| Compound | Method | Remark | Energy of the substitutional Si above the most stable state of Si there [eV] | Energy of the pair of substitutional Si and a vacancy on Mo sites above the most stable state of Si there [eV] | Energy of the Si interstitial or interstitialcy above the most stable state of Si there [eV] |
|---|---|---|---|---|---|
| Si diffusion along the Σ19 (116)[1-10] symmetric tilt grain boundary in bcc Mo | PBEsol | the same calculation in r2SCAN missed its lab check | 0.00 | 0.77 | 0.31 |